OH-terminated amorphous HfO2 (6.7 OH nm⁻²), reaction [C5H7O2]* + HfI4 → I* + [C5H7O2]HfI3* at a full inhibitor layer of acetylacetone (enol) (bound by Hacac + OH* → C5H7O2* + H2O; 3.3 per nm²), less one molecule per cell,, 1.19 nm² surface unit cell by rev-vdW-DF2//r²SCAN+rVV10 (remark: not checked against measurements; from a constrained structure, not a true saddle; one patch of a glass that a learned potential made; the constraint may raise the top) → TS energy relative to separated reactants 0.89 eV, activation barrier from the adsorbed state 1.85 eV